Calculated properties

1. YZrSe3 (P-1), neutral Y vacancy, 30-atom cell, from the pure elements: DFT (PBEsol) E_form 3.6 eV
2. CaRbBrI2(010) surface (P21/m, monoclinic), 6.9 Å film: HSE06 hybrid DFT computed band-gap energy 4.4 eV
3. AlZn2Au2 (P2/c, monoclinic), Si atom occupying an Al lattice site, 1 in 6: HSE06 hybrid DFT substitution energy E_sub 1.2 eV
4. Ga2Au8Sb(110) surface (C2/m, monoclinic), 7.5 Å film: HSE06 hybrid DFT computed band-gap energy 0.0 eV
5. Cs2LiYI6 (Fm-3m), neutral Y-on-Li antisite, 40-atom cell: HSE06+SOC computed maximum bandgap in the neighbourhood of the Fermi energy 2.913 eV, total spin magnetic moment of the cell 1.997 μ_B, largest single-site spin moment (m_max) 0.550 μ_B, max. abs. orbital moment on a single atom 0.289 μ_B
6. Al3Ru2(101) surface (I4/mmm, tetragonal), 6.0 Å film: BLYP surface formation energy 1.9 J/m^2
7. RuWTa4 (P4/mmm, tetragonal): r2SCAN meta-GGA average volume per atom 17 Å³ per atom
8. Ni4ScMg (F-43m, cubic): SCAN+rVV10 density of states within about 0.4 eV of the Fermi energy 0.780 states/eV per atom
9. Mo3As2P (R32, rhombohedral): MS0 density of states within about 0.4 eV of the Fermi energy 0.406 states/eV per atom, mixing enthalpy with respect to P-6m2 MoP and P-6m2 MoAs 14.64 meV atom⁻¹
10. AcCuTeO6 (P312): r2SCAN meta-GGA largest single-site spin moment (m_max) 1.030 μ_B
11. BaCu2O2 (I41/amd): rSCAN (remark: doubtful: it includes the strain energy of another functional's geometry) ΔE_f -1.5 eV atom⁻¹
12. Fe4ZnMnO8 (F-43m, cubic): r2SCAN meta-GGA a-axis lattice constant 8.506 Å
13. CoPtPdNi (I-4m2), neutral C interstitial, 32-atom cell: v2-sregTM (remark: doubtful) total spin magnetic moment of the cell 23.88 μ_B
14. CoTeBr (Cm, monoclinic), Cl atom occupying a Te lattice site, 1 in 12: DD-PBE0 (remark: doubtful: the k-mesh, or the interpolation on it, may be too coarse) total spin magnetic moment of the cell 5 μ_B, largest single-site spin moment (m_max) 2.120 μ_B
15. C15 NbCo2 (Fd-3m), Si substituting for Co, 1 in 16: HSE06 hybrid DFT density of states within about 0.4 eV of the Fermi energy 0.747 states/eV per atom
16. PdRuLaSi2(100) surface (I-4m2, tetragonal), 8.2 Å film: r2SCAN+SOC (remark: doubtful) density of states within about 0.2 eV of the Fermi energy 0.509 states/eV per atom
17. Au2RhSc (I4/mmm, tetragonal), Zr atom occupying a Sc lattice site, 1 in 9: SOGGA (remark: doubtful: it includes the strain energy of another functional's geometry) substitution energy E_sub -0.2 eV
18. ZrRu3C (Pm-3m), Ta substituting for Zr, 1 in 8: DFT-LDA density of states within about 0.4 eV of the Fermi energy 0.347 states/eV per atom
19. Co3Pt3Cu (R3m), Fe substituting for Co (site 1 of 3), 8.33% Fe: r2SCAN meta-GGA density of states within about 0.4 eV of the Fermi energy 0.804 states/eV per atom, spin polarization around the Fermi energy -57.72 %, total spin magnetic moment of the cell 27.46 μ_B, largest single-site spin moment (m_max) 3.285 μ_B
20. In8CoCa2 (P4/mmm, tetragonal), neutral In self-interstitial, 33-atom cell, from the pure elements: HSE06 hybrid DFT (remark: doubtful: it includes the strain energy of another functional's geometry) E_form 1.8 eV
21. ordered W0.25Mo0.75C (Pmn21, orthorhombic), neutral missing C atom (next to 4 Mo and 2 W), 32-atom cell, from the pure elements: rev-vdW-DF2 (remark: doubtful: it includes the strain energy of another functional's geometry) E_form 2.6 eV
22. WTiCN (P3, trigonal), neutral missing Ti atom (site 3 of 3), 36-atom cell, from the pure elements: r2SCAN meta-GGA E_form 7.0 eV
23. Pt2MoSiGe2 (Pmc21, orthorhombic): r2SCAN meta-GGA density of states within about 0.4 eV of the Fermi energy 0.229 states/eV per atom
24. ordered Sn0.5Si0.5O2(010) surface (Cmmm, orthorhombic), 9.7 Å film: MACE-MPA-0 (machine-learned potential) surface formation energy 1.2 J/m^2
25. Mg4Ba4AsP3O2 (Amm2, orthorhombic): M06-SX computed band-gap energy 1.0 eV
26. Ga2In2MgBa (P-3m1, trigonal): SOGGA11 average volume per atom 29 Å³ per atom
27. CdHgS2 (Pna21), (100) surface, 10.8 Å film: TASK E_vac − E_CBM 4.0 eV
28. In3BP4 (Pmm2, orthorhombic): PET-OMAD-S (machine-learned potential) Debye characteristic temperature from elastic data 339.1 K
29. 2H-TaSe2 (P63/mmc), Au substituting for Ta, 1 in 8: rVV10 substitution energy E_sub 2.7 eV
30. MgRh2Ni (I-4m2), neutral Mg-on-Ni antisite, 32-atom cell, from the pure elements: DFT (PBEsol) E_form 0.0 eV
31. Zn2CaSrSi2(11-20) surface (P-3m1, trigonal), 4.2 Å film: HISS computed band-gap energy 0.4 eV
32. ordered Sn0.5Si0.3Ge0.2 (Cm, monoclinic): SevenNet-0 (machine-learned potential) bulk modulus K 49 GPa